Computed values

1. bare NiSi(010), in the setting Pnma, whose b is the shortest axis, Si atom (bonded to O and 3 C) of intact adsorbed SiMe3(OH), coverage 0.89 per nm²: RPBE ΔSCF on r²SCAN+rVV10 geometries (remark: its lab check passed, but had no case like this; the thin slab distorts; the surface is metastable, as it has a lower form; the hole is probably overscreened in this small cell) core-level Si 2p3/2 binding energy (from the Fermi level, calibrated to one measured line) 101.98 eV, core-level Si 2p3/2 binding-energy shift (relative to the substrate's own line) 2.31 eV
2. bare β-Ga₂O₃ (010) surface, Si atom (in Cl2HSi; bonded to H and 2 Cl, and to O of the surface) of reacted SiHCl3 (split into Cl2HSi (on Ga and O) and Cl (on Ga)), coverage 0.73 per nm²: r²SCAN ΔSCF on r²SCAN+rVV10 geometries (remark: its lab check passed, but had no case like this; the surface is metastable, as it has a lower form; other products may be lower) core-level Si 2p3/2 binding energy (from the vacuum level of the adsorbate-free surface, calibrated to one measured line) 109.15 eV
3. bare β-Si₃N₄ (0001) surface, surface Si atom (bonded to H and 3 N; 0.2 Å below the adsorbate-free surface's top heavy atom; Si-N 1.64 to 1.79 Å; one of 2 alike) beside reacted trisilylamine (split into H6NSi3 (on N and Si) and 3 × H (on Si)), coverage 0.67 per nm²: r²SCAN ΔSCF on r²SCAN+rVV10 geometries (remark: its lab check passed, but had no case like this; the surface is metastable, as it has a lower form; other products may be lower) core-level Si 2p3/2 binding energy (from the vacuum level of the adsorbate-free surface, calibrated to one measured line) 105.84 eV, core-level Si 2p3/2 binding-energy shift (relative to the substrate's own line) -0.97 eV, initial-state part of the Si 2p3/2 shift (relative to the substrate's own line) -1.01 eV, final-state (screening) part of the Si 2p3/2 shift (relative to the substrate's own line) 0.04 eV
4. fluorinated wurtzite ZnO(101̄0) (F coverage 11.9 nm⁻²), Si atom (bonded to N and 3 C) of intact adsorbed SiMe3(NMe2), coverage 0.75 per nm²: r²SCAN ΔSCF on r²SCAN+rVV10 geometries (remark: its lab check passed, but had no case like this; the surface is metastable, as it has a lower form; a bond of the surface opens) core-level Si 2p3/2 binding energy (from the vacuum level of the adsorbate-free surface, calibrated to one measured line) 107.31 eV
5. hydroxylated m-ZrO₂(1̄11) at a bridging OH coverage of 4.5 nm⁻², Si atom (bonded to 2 H and 2 I, and to 2 O of the surface) of intact adsorbed SiH2I2, coverage 0.75 per nm²: r²SCAN ΔSCF on r²SCAN+rVV10 geometries (remark: its lab check passed, but had no case like this; at best metastable, as a reacted form is lower; a bond of the surface opens) core-level Si 2p3/2 binding energy (from the vacuum level of the adsorbate-free surface, calibrated to one measured line) 105.97 eV
6. hydroxylated monoclinic HfO₂(1̄11) surface (2.3 terminal OH/nm², 2.3 bridging OH/nm²), Si atom (in C4H12NSi; bonded to 2 H and N, and to O of the surface) of the adsorbed product of the step O-H* + SiH2(NEt2)2 → O-SiH2(NEt2)* + HNEt2, coverage 0.76 per nm²: r²SCAN ΔSCF on r²SCAN+rVV10 geometries (remark: its lab check passed, but had no case like this; the product may have lower forms) core-level Si 2p3/2 binding energy (from the vacuum level of the adsorbate-free surface, calibrated to one measured line) 106.17 eV
7. α-cristobalite SiO2(101) with 4.9 Si-H per nm², surface Si atom (bonded to 3 O, and to O of the adsorbate; 0.1 Å below the adsorbate-free surface's top heavy atom) beside reacted O2 (turned into HO2 (with H from the slab, on Si)), coverage 0.61 per nm²: PBEsol ΔSCF on r²SCAN+rVV10 geometries (remark: its lab check passed, but had no case like this; other products may be lower) core-level Si 2p3/2 binding energy (from the vacuum level of the adsorbate-free surface, calibrated to one measured line) 108.13 eV, core-level Si 2p3/2 binding-energy shift (relative to the substrate's own line) 0.00 eV
8. Cl-terminated Si(100)-(2×1) (one Cl per dimer atom), surface Si atom (bonded to 3 Si, and to O of the adsorbate; 1.8 Å below the adsorbate-free surface's top heavy atom) beside reacted Ti(OMe)4 (turned into C4H12ClO4Ti (with Cl from the slab, on Si)), coverage 0.85 per nm²: r²SCAN ΔSCF on r²SCAN+rVV10 geometries (remark: its lab check passed, but had no case like this; other products may be lower) core-level Si 2p3/2 binding energy (from the vacuum level of the adsorbate-free surface, calibrated to one measured line) 105.93 eV, core-level Si 2p3/2 binding-energy shift (relative to the substrate's own line) 1.01 eV, initial-state part of the Si 2p3/2 shift (relative to the substrate's own line) 0.73 eV, final-state (screening) part of the Si 2p3/2 shift (relative to the substrate's own line) 0.28 eV